Computed values

orthorhombic Fr2P3 [Fmmm] by HSE06 => computed energy band gap 1.4 eV
triclinic BaMo(BO3)2 [P-1] by HSE06 => computed energy band gap 1.9 eV
tetragonal BaCaMg2Rh [P4/mmm] by r2SCAN => computed energy band gap 0.0 eV
orthorhombic RuIr3O8 [Immm] by HSE06 => computed energy band gap 0.0 eV